* Ba6ZnSnO2 in Amm2: DFT-r2SCAN largest atom-resolved magnetic moment 0.37 Bohr magnetons, magnetisation μ0M 0.00 T, magnitude of the spin polarization at the Fermi level 0.00 %, energy gain of the FM state over the most stable alternative spin configuration -72 meV per magnetic atom
* LiSb3Ti5 in P63/mcm: DFT-r2SCAN largest atom-resolved magnetic moment 0.87 Bohr magnetons, magnetisation μ0M 0.05 T, magnitude of the spin polarization at the Fermi level 7 %, energy gain of the FM state over the most stable alternative spin configuration -40 meV per magnetic atom
* pyrochlore O7V2Y2: r²SCAN+U largest atom-resolved magnetic moment 0.85 Bohr magnetons, magnetisation μ0M 0.19 T, energy gain of the FM state over the most stable alternative spin configuration 6 meV per magnetic atom
* CoNi3Pd4Sn8Zr8 in I-4m2: DFT-r2SCAN (remark: the magnetic order is undecided) largest atom-resolved magnetic moment 0.77 Bohr magnetons, magnetisation μ0M 0.02 T, magnitude of the spin polarization at the Fermi level 47 %, energy gain of the FM state over the most stable alternative spin configuration 1 meV per magnetic atom
* CuO6Sc3 in R3: DFT-r2SCAN (remark: the magnetic order is undecided) largest atom-resolved magnetic moment 1.02 Bohr magnetons, magnetisation μ0M 0.21 T, energy gain of the FM state over the most stable alternative spin configuration 0.0 meV per magnetic atom
* Y3PdCu in R3: DFT-r2SCAN (remark: the magnetic order is undecided) largest atom-resolved magnetic moment 0.04 Bohr magnetons, magnetisation μ0M 0.03 T, magnitude of the spin polarization at the Fermi level 2 %
* Ir3Mn3Pd2 in P4mm: DFT-r2SCAN largest atom-resolved magnetic moment 3.86 Bohr magnetons, magnetisation μ0M 0.00 T, magnitude of the spin polarization at the Fermi level 0.00 %, energy gain of the FM state over the most stable alternative spin configuration -246.6 meV per magnetic atom
* CsSc6Fe2Os2Te2 in P4/mmm: DFT-r2SCAN (remark: the magnetic order is undecided) largest atom-resolved magnetic moment 2.53 Bohr magnetons, magnetisation μ0M 0.00 T, magnitude of the spin polarization at the Fermi level 0.00 %, energy gain of the FM state over the most stable alternative spin configuration -1 meV per magnetic atom
* Fe2GaSb in P-6m2: DFT-r2SCAN largest atom-resolved magnetic moment 2.69 Bohr magnetons, magnetisation μ0M 0.00 T, magnitude of the spin polarization at the Fermi level 0.00 %, energy gain of the FM state over the most stable alternative spin configuration -57 meV per magnetic atom
* TiWMnCo3Ge3 in Pmn21: DFT-r2SCAN (remark: the magnetic order is undecided) largest atom-resolved magnetic moment 3.19 Bohr magnetons, magnetisation μ0M 0.18 T, magnitude of the spin polarization at the Fermi level 37 %, energy gain of the FM state over the most stable alternative spin configuration 0.0 meV per magnetic atom
* BiCu4Li2O8 in P2/c: DFT-r2SCAN largest atom-resolved magnetic moment 0.53 Bohr magnetons, magnetisation μ0M 0.00 T, magnitude of the spin polarization at the Fermi level 0.00 %, energy gain of the FM state over the most stable alternative spin configuration -16 meV per magnetic atom
* CdCm2Se4 in Fd-3m: r²SCAN+rVV10 largest atom-resolved magnetic moment 6.74 Bohr magnetons, magnetisation μ0M 0.00 T, energy gain of the FM state over the most stable alternative spin configuration -9 meV per magnetic atom
* La8O48Sb8TcTi7 in P312: DFT-r2SCAN (remark: the magnetic order is undecided) largest atom-resolved magnetic moment 1.72 Bohr magnetons, magnetisation μ0M 0.04 T, energy gain of the FM state over the most stable alternative spin configuration 0.0 meV per magnetic atom
* Ba3NiO5 in I4/mcm: DFT-r2SCAN largest atom-resolved magnetic moment 1.93 Bohr magnetons, magnetisation μ0M 0.30 T, magnitude of the spin polarization at the Fermi level 100 %, energy gain of the FM state over the most stable alternative spin configuration 7 meV per magnetic atom
* AgMo2O7 in P21: r²SCAN+U largest atom-resolved magnetic moment 0.45 Bohr magnetons, magnetisation μ0M 0.00 T, energy gain of the FM state over the most stable alternative spin configuration -27 meV per magnetic atom
* Mn2Th in P6/mmm: r²SCAN+rVV10 largest atom-resolved magnetic moment 3.88 Bohr magnetons, magnetisation μ0M 1.28 T, magnitude of the spin polarization at the Fermi level 15 %, energy gain of the FM state over the most stable alternative spin configuration 6 meV per magnetic atom